Calculations on the TaMo8(110) surface [I4/mmm] (13.3 Å thick layer) with HISS (remark: doubtful: it includes the strain energy of another functional's geometry) yield an E_surf of 3.54 J m⁻².
With WC, we obtain for the (10-10) surface of Y3Pt2AgIn3 [P-62m] (20.0 Å film) (remark: doubtful: it includes the strain energy of another functional's geometry) an E_surf of 1.47 J m⁻².
Calculations on the K2HOCl(100) surface [P21/m] (12.1 Å thick layer) with WC (remark: doubtful: it includes the strain energy of another functional's geometry) yield an E_surf of 0.25 J m⁻².
With HSE06, we obtain for the (100) surface of Ti4N3 [I4/mmm] (4.2 Å film) (remark: doubtful: it includes the strain energy of another functional's geometry) an E_surf of 1.63 J m⁻².
With LDA, we obtain for the (110) surface of ZrPd2In [Fm-3m] (4.6 Å film) (remark: doubtful: it includes the strain energy of another functional's geometry) an E_surf of 1.68 J m⁻².
Calculations on the Na2LiPSe4(100) surface [I-4] (10.7 Å thick layer) with r2SCAN yield an E_surf of 0.23 J m⁻².
With HSE06, we obtain for the Bi3Te2Se2(110) surface [C2/m] (8.3 Å thick layer) (remark: doubtful: it includes the strain energy of another functional's geometry) an E_surf of 0.21 J m⁻².
With PBEsol, we obtain for the Y3CBi(101) surface [P4/mbm] (7.9 Å thick layer) an E_surf of 1.23 J m⁻².